Task: estimate the r²SCAN result for Mn₃Ir₉B₄ (R3m).
Answer: bulk modulus B 266 GPa

Task: estimate the r²SCAN result for NiTi₇N₈ (Fm3̄m).
Answer: bulk modulus B 287 GPa

Task: estimate the r²SCAN result for Zr₂RuIrB₄ (Pmn2₁).
Answer: bulk modulus B 248 GPa

Task: estimate the r²SCAN result for Hf₃VPd₄Sn₄ (P4̄3m).
Answer: bulk modulus B 128 GPa

Q: What does r²SCAN give for MgZr(BO₃)₂ (P312)?
A: The bulk modulus B is 145 GPa.

Q: What does r²SCAN give for MnRhCuAl₂ (I4mm)?
A: The bulk modulus B is 136 GPa.

Q: What does r²SCAN give for CsRb₂As (Fm3̄m)?
A: The bulk modulus B is 15 GPa.

Q: What does r²SCAN give for GdFeO3-type YVO₃?
A: The bulk modulus B is 199 GPa.